Calculated properties

BiRuO5 in C2/c, #15 was studied in r2SCAN+rVV10, where its density equals 5.86 g/cm³, its energy above competing phases equals 145 meV/atom and its cohesive energy equals 4.29 eV/atom.
Within r2SCAN, GaAl3O6 in R3 (no spin) is found to have a density of 4.67 g/cm³ and a cohesive energy of 6.06 eV/atom.
Within RPBE, ordered ZrIrSb0.5As0.5 in P-4m2, #115 (compare: mixture) is found to have a volume in RPBE of 20.80 Å³ per atom and a formation energy in RPBE of -0.894 eV per atom.
Ba3V2O7 in P21/c, #14 was studied in r2SCAN (remark: the magnetic order is undecided), where its largest atomic moment equals 0.70 μB, its magnetisation equals 0.10 T and its lead of parallel spins over the best other order equals 1 meV per magnetic atom.
LaNb3Ga2B4 in P2/c was studied in r2SCAN, where its volume equals 14.8 Å³ per atom.
Within r2SCAN, MgInSi in Pnma, #62 is found to have a density of 4.37 g/cm³, an energy above competing phases of 208 meV/atom, a cohesive energy of 2.82 eV/atom and a states at Fermi level of 0.25 per eV per atom.
MgCo2Si4O10F2 in C2/m, #12 was studied in r2SCAN+U+rVV10, where its volume equals 11.7 Å³ per atom.
Zn2Au2O3 in P-1, #2 was studied in r2SCAN, where its density equals 9.84 g/cm³, its energy above competing phases equals 139 meV/atom and its cohesive energy equals 3.46 eV/atom.
Within r2SCAN, BaZrNbSe5 in P-6, #174 is found to have a formation energy of -1.30 eV per atom.
Within r2SCAN, the (210) face of Co2MnAl in Fm-3m, #225 is found to have a surface energy of 2.40 J/m².
Within r2SCAN+rVV10, AgCu2PO4 in P1, #1 is found to have a net magnetic moment of 0.01 μB per atom.
NaFeO(SeO3) in P21/c, #14 was studied in r2SCAN+U+rVV10, where its formation energy equals -1.44 eV per atom.